DFT results

DFT (r2SCAN) gives cubic AlN in F-43m, no. 216 a G_VRH of 134.6 GPa, a Young's modulus (Voigt–Reuss–Hill average) of 333.1 GPa, an elastic constant C11 of 310.2 GPa, an elastic constant C12 of 161.8 GPa and an elastic constant C44 of 200.5 GPa. Measurements on AlN (P63mc) find a shear modulus of 137 GPa (ceramic, 298 K). Measurements on AlN (phase not stated) find a Young's modulus of 300 GPa (ceramic, solid-phase sintered).
DFT (PBE) gives TiRuV4W2O20 in Pm, no. 6 (-1.2% [001] uniaxial strain) a strain energy per atom of 0.665 meV per atom and a uniaxial stress (tension positive) of -1.146 GPa.
SevenNet-0 (machine-learned potential) predicts that Al3PAs2 in Imm2, no. 44 has a ΘD (elastic) of 399.5 K.
PBE+U predicts that Li2V3GaO8 in P2/c, no. 13 has a magnetic moment of 0.29 μ_B/atom.
WC gives Fe2Co2Pd3Ni in P2/m, no. 10 ((001) in-plane biaxial strain of +0.8%) a magnetic moment of 1.42 μ_B/atom.
DFT (PBE) gives B2 NiAl in Pm-3m, no. 221 a D(E) averaged from about 0.2 eV below to about 0.2 eV above EF of 0.429 states/eV per atom and an average Fermi velocity of 6.844 10⁵ m/s.
DFT (r2SCAN) gives low quartz (SiO2) a formation energy per atom of -3.06 eV/atom. Experimentally, SiO2 (P3221) has a formation enthalpy of -910.7 kJ/mol (alpha quartz, single crystal, 298.15 K).
vdW-DF-cx predicts that ordered GaAs0.625Sb0.375 in Cm, no. 8 has a calculated energy gap of 0.00 eV.